Simulation summary

Pt5Au [P4/mmm], (110) surface, 3.9 Å slab by DFT-PBEsol => surface energy 2.1 J/m2
YSbS3 [P21/m], (010) surface, 6.1 Å slab by vdW-DF3-opt1 (remark: doubtful: it includes the strain energy of another functional's geometry) => surface energy 0.8 J/m2
Au5Cu [P-62m], (10-10) surface, 8.5 Å slab by HSEsol (remark: doubtful: it includes the strain energy of another functional's geometry) => surface energy 1.3 J/m2
LaPdAuGe2 [P4/nmm], (100) surface, 8.8 Å slab by DFT-PBEsol => surface energy 1.2 J/m2